Calculated properties

formula, symmetry, functional, result
MgZnTeSe, R3m, Boltzmann equation in r2SCAN+rVV10, "share of the lattice thermal conductivity that is tunnelling between modes at 300 K by the Boltzmann equation in r2SCAN 0.50 %; ratio of the best direction's lattice thermal conductivity to the worst's at 300 K by the Boltzmann equation in r2SCAN 1.37; lattice thermal conductivity in its worst direction at 300 K by the Boltzmann equation in r2SCAN 11.01 W/(m K); mean width of the phonons, as a share of their frequency, at 300 K by the Boltzmann equation in r2SCAN 0.87 %; mean lattice thermal conductivity at 300 K by the Boltzmann equation in r2SCAN 13.69 W/(m K)"
Lu2 O6 Te1, #136, Boltzmann equation in r2SCAN, "share of the lattice thermal conductivity that is tunnelling between modes at 300 K by the Boltzmann equation in r2SCAN 2.00 %; mean width of the phonons, as a share of their frequency, at 300 K by the Boltzmann equation in r2SCAN 1.30 %; mean lattice thermal conductivity at 300 K by the Boltzmann equation in r2SCAN 14.10 W/(m K)"
Cl6 Hf1 Ni1, #163, Boltzmann equation in r2SCAN+rVV10, "share of the lattice thermal conductivity that is tunnelling between modes at 300 K by the Boltzmann equation in r2SCAN 4.55 %; mean width of the phonons, as a share of their frequency, in r2SCAN with dispersion forces at 300 K 2.2 %"
zinc-blende BePo, F-43m, Boltzmann equation in r2SCAN, "share of the lattice thermal conductivity that is tunnelling between modes at 300 K by the Boltzmann equation in r2SCAN 0.26 %; ratio of the best direction's lattice thermal conductivity to the worst's at 300 K by the Boltzmann equation in r2SCAN 1.00; lattice thermal conductivity in r2SCAN at 300 K in the worst direction 49.2 W/(m K); mean width of the phonons, as a share of their frequency, at 300 K by the Boltzmann equation in r2SCAN 0.61 %; mean lattice thermal conductivity at 300 K by the Boltzmann equation in r2SCAN 49.22 W/(m K)"